DFT results

We ran LDA on CuGa₃As₂Se₂ (P4̄m2) and found that its lowest optical-branch frequency at the BZ center (negative for an imaginary mode) is 55.47 cm⁻¹. We ran PET-MAD-S 1.6 (machine-learned potential) on Cu2MgSiSe2Te2 (C2) and found that its volume is 24.7 A^3/atom. We ran HSE on CdHg₃SeTe₃ (Amm2) and found that its volume is 33.7 A^3/atom. We ran GGA-PBEsol on TiRhCu (I4mm) and found that its ρλ perpendicular to the c-axis is 18.22 10⁻¹⁶ Ω m² and its ρλ figure of merit for c-axis transport is 23.89 10⁻¹⁶ Ω m². When Cd4SeTe3 (P3m1) is calculated with HSE, the volume is 33.7 A^3/atom. We ran DSH+SOC on La₄S₂TeSeH₄ (C2/m) (-0.75% biaxial strain in the (010) plane) and found that its computed band gap is 2.83 eV. We ran HSE on CdY₂Ag (P4/mmm) and found that its computed band gap is 0.00 eV. When Ba₄AsSe₂I (P2/m) is calculated with HSE, the lattice parameter a is 8.239 Å, the b-axis length is 4.785 Å, the unit-cell edge length c is 8.324 Å, the crystallographic density Dx is 4.857 g/cm³, the nearest-neighbor distance averaged over all atoms is 3.309 Å and the cell angle beta (conventional cell) is 108.7 °. When Sb₂OSSe (C2/m) is calculated with DD-r2SCANH, the computed band gap is 1.72 eV. When Ba2Lu2O5 (P4/mmm) (+3% biaxial strain in the (001) plane) is calculated with r2SCAN+D4, the computed Eg (direct) is 2.479 eV. When LaYV2O8 (I-4m2) is calculated with r²SCAN, the largest normal-mode wavenumber at the simulation cell's Brillouin-zone center is 908.3 cm⁻¹ and the ΔH_mix relative to YVO₄ (I41/amd) and LaVO₄ (I41/amd) is 17.04 meV/atom. We ran GGA-PBEsol on MgZnO₂ (P6̄m2) and found that its volume is 11.2 A^3/atom. When Li4OBr2 (I4/mmm) (+2.25% uniaxial strain along [110]) is calculated with r²SCAN, the volume is 15.2 A^3/atom. We ran PBEsol+DMFT on CoGeSi (P21/m) and found that its largest long-lived d-shell local moment in the paramagnetic state is 0.041 μ_B, its largest equal-time local magnetic moment of any d shell is 1.307 μ_B and its m*/m_band is 1.165. We ran GGA-PBEsol on Sc₅InN₆ (P2/m) (remark: without LO-TO splitting) and found that its highest Γ-point phonon frequency is 637 cm⁻¹. We ran GGA-PBEsol on AuCu (R3̄m) and found that its ρλ perpendicular to the c-axis is 7.580 10⁻¹⁶ Ω m² and its ρλ figure of merit for c-axis transport is 8.200 10⁻¹⁶ Ω m². We ran DSH on Sc₂InAlN₄ (Pm) (+1% uniaxial strain along [010]) and found that its computed Eg (direct) is 3.583 eV. When Rb2AgAsF6 (Fm-3m) is calculated with LDA (remark: doubtful: it includes the strain energy of another functional's geometry), the E_f is -2.28 eV per atom. When RbCsPtC2 (P3m1) is calculated with PET-MAD-S 1.6 (machine-learned potential), the G_Hill is 13.36 GPa, the Young's modulus (Voigt–Reuss–Hill average) is 35.95 GPa, the second-order elastic constant C11 is 36.73 GPa, the second-order elastic constant C12 is 26.90 GPa, the second-order elastic constant C13 is 10.10 GPa and the second-order elastic constant C33 is 261.2 GPa. We ran r²SCAN on MgZn₃S₄ (Pmm2) and found that its lowest optical-branch frequency at the BZ center (negative for an imaginary mode) is 76.10 cm⁻¹, its κl,avg (300 K) is 16.91 W/(m K) and its directionally averaged lattice thermal conductivity at 300 K without isotope scattering is 17.54 W/(m K). When W₃Rh (Immm) (on the lattice of W3Ag) is calculated with PBEsol+DMFT, the largest long-lived d-shell local moment in the paramagnetic state is 0.131 μ_B, the largest equal-time local magnetic moment of any d shell is 1.293 μ_B and the m*/m_band is 1.062. We ran WC on SrMg₂SbBi (P3m1) and found that its direction-averaged hole mass mh (harmonic mean) is 0.160 m0. We ran r2SCAN+SOC on AgCuSn (Amm2) and found that its volume is 18.6 A^3/atom. We ran HSE on Sc₃CoAl₃Ge₂ (P6̄2m) and found that its E_f is -0.76 eV per atom. We ran revTPSS on Mg₂CdZnO₄ (R3̄m) and found that its electron effective mass m* is 0.24 m0. We ran r²SCAN on TiMn₂Ga (Fm3̄m) (+2.4% biaxial strain in the (001) plane, other dimensions held) (remark: doubtful) and found that its lowest optical-branch frequency at the BZ center (negative for an imaginary mode) is 164.8 cm⁻¹. We ran HSE06+BSE on AlBN₂ (P3m1) (-1% biaxial strain in the (0001) plane) and found that its index of refraction n at a wavelength of 589 nm accounting for electron-hole attraction is 2.265. We ran DD-r2SCANH+SOC on Ga2Te3 (I41md) and found that its computed band gap is 1.77 eV. As measured, Ga2Te3 (F-43m) has a band gap of 1.1 eV (298 K). When Pb3S2Se (P-3m1) is calculated with LDA, the compression modulus is 62 GPa. When Cd₅ZnSSe₅ (R3) (+1% biaxial strain in the (0001) plane) is calculated with GGA-PBEsol, the lowest optical-branch frequency at the BZ center (negative for an imaginary mode) is 36.73 cm⁻¹. We ran r²SCAN on CoMgSb (F4̄3m) and found that its electron-phonon coupling strength λ is 0.366 and its electron mean free path λ (300 K) is 6.796 nm. When Al2TeSeAt2 (P-1) is calculated with PET-MAD-S 1.6+D3(BJ) (machine-learned potential), the G_Hill is 8.72 GPa, the Young's modulus (Voigt–Reuss–Hill average) is 22.12 GPa, the largest normal-mode wavenumber at the simulation cell's Brillouin-zone center is 401.6 cm⁻¹ and the Poisson's ratio from the Hill-averaged bulk and shear moduli is 0.268.